First-principles data

* pristine iridium (111) substrate, Br atom (bonded to H, and to Ir of the surface) of intact adsorbed HBr, adsorbed at a surface density of 0.98 × 10¹⁴ per cm²: r2SCAN+rVV10 (remark: at best metastable, as a reacted form is lower) bond length Br-H 1.44 Å, bond length Br-Ir (to the surface) 2.65 Å, height above the adsorbate-free surface's top heavy atom 2.7 Å